Calculated properties

According to one-shot HSE06 on r2SCAN+rVV10 orbitals and geometries, a slab model of the orthorhombic Pca21 Hf0.5Zr0.5O2 (011) surface (free-standing, 12 cation layers) (polar axis c, Hf and Zr in alternate planes, with 3 H2O taken up on each face and 1 × (H⁺ taken off on the positive face and H⁺ added on the negative face) per 37 Å² cell) (remark: not checked against measurements; some molecules are loosely bound and turn easily; sensitive to the arrangement of H; the k-mesh can miss a band edge) has an electron affinity E_vac − E_C (bulk E_C, surface with positive bound polarization charge) of 1.02 eV.
At the r2SCAN+rVV10 level, a free-standing (110) film of 4 cation layers cut from rutile (P42/mnm) TiO2 (2×1 cell, with 1 × (3 O replaced by 2 N) on each face per 38 Å² cell) (remark: not checked against measurements; the k-mesh can miss a band edge) shows a mean electron affinity χ of the two faces, referenced to the bulk conduction band minimum of 4.36 eV.
At the r2SCAN+rVV10 level, a free-standing (011) film of 8 cation layers cut from non-polar orthorhombic (Pbcn) HfO2 (indexed on a 4.9 × 5.7 × 5.2 Å cell, with 2 H2O taken up on each face per 38 Å² cell) (remark: not checked against measurements; sensitive to the arrangement of H; the k-mesh can miss a band edge) shows a depth of the bulk conduction band minimum below the higher of the two surface vacuum levels of 2.20 eV and an electron affinity (EA) based on the bulk conduction band edge, on the side where the vacuum level is lower of 2.16 eV.
According to r2SCAN+rVV10, a slab model of the orthorhombic Pca21 ZrO2 (011) surface (free-standing, 6 cation layers) (polar axis c, with 3 H2O taken up on each face and 1 × (H⁺ taken off on the positive face and H⁺ added on the negative face) per 38 Å² cell) (remark: not checked against measurements; some molecules are loosely bound and turn easily; sensitive to the arrangement of H; the k-mesh can miss a band edge) has an electron affinity E_vac − E_C (bulk E_C, surface with positive bound polarization charge) of 1.69 eV and a χ (bulk CBM, P⁻ surface) of 2.46 eV.
At the one-shot HSE06 on r2SCAN+rVV10 orbitals and geometries level, a free-standing (101) film of 6 cation layers cut from anatase (I41/amd) TiO2 (2×1 cell, bare, doped with 1 Mg for Ti and 1 O vacancy per 39 Å² cell, dopants in the second cation layer) (remark: not checked against measurements; one-shot gaps come out too wide in this compound; the k-mesh can miss a band edge) shows a depth of the conduction band minimum below the vacuum level of the face near the dopants of 3.81 eV, an EA (far face) of 4.19 eV and a computed bandgap (counting any surface states) of 4.15 eV.
According to one-shot HSE06 on r2SCAN+rVV10 orbitals and geometries, an isolated slab of 6 cation layers cleaved from bulk Fm-3m fluorite CeO2 parallel to (100) (at -2% biaxial strain, bare) (remark: not checked against measurements; one-shot gaps come out too wide in this compound; the k-mesh can miss a band edge) has a mean of the top- and bottom-surface EAs of 3.66 eV and a computed bandgap (counting any surface states) of 4.28 eV.
At the one-shot HSE06 on r2SCAN+rVV10 orbitals and geometries level, a freestanding anatase-phase (I41/amd) TiO2 nanosheet with (101) faces and 6 cation layers (2×1 cell, bare, doped with 2 La for Ti and 1 O vacancy per 39 Å² cell, dopants in the second cation layer) (remark: not checked against measurements; one-shot gaps come out too wide in this compound; the k-mesh can miss a band edge) shows a depth of the conduction band minimum below the vacuum level of the face near the dopants of 3.79 eV, an EA (far face) of 4.11 eV and a computed bandgap (counting any surface states) of 4.28 eV.
At the r2SCAN+rVV10 level, an M-phase (P21/c) HfO2 (-111) film with 6 layers of metal ions and vacuum on both sides (bare, doped with 2 Sm for Hf and 1 O vacancy per 44 Å² cell, dopants in the second cation layer) (remark: not checked against measurements; includes a move of the O vacancy to the surface; the k-mesh can miss a band edge; 4f levels left out) shows a depth of the conduction band minimum below the vacuum level of the face near the dopants of 2.33 eV and a computed bandgap (counting any surface states) of 4.29 eV.
According to HSE06 on r2SCAN+rVV10 geometries, a freestanding (0001)-oriented film of wurtzite AlN (P63mc, 2 cation layers thick) (2×2 cell, with 3 × (OH⁻ added on the positive face and H⁺ added on the negative face) per 33 Å² cell) (remark: not checked against measurements; it may have no barrier to the lower form; sensitive to the arrangement of H; only metastable; the k-mesh can miss a band edge) has an electron affinity E_vac − E_C (bulk E_C, surface with positive bound polarization charge) of 1.90 eV and a χ (bulk CBM, P⁻ surface) of -0.32 eV.
According to one-shot HSE06 on r2SCAN+rVV10 orbitals and geometries, a freestanding (0001)-oriented film of wurtzite GaN (P63mc, 6 cation layers thick) (2×2 cell, with 3 × (OH⁻ added on the positive face and H⁺ added on the negative face) per 35 Å² cell) (remark: not checked against measurements; sensitive to the arrangement of H; the k-mesh can miss a band edge) has an electron affinity E_vac − E_C (bulk E_C, surface with positive bound polarization charge) of 2.52 eV.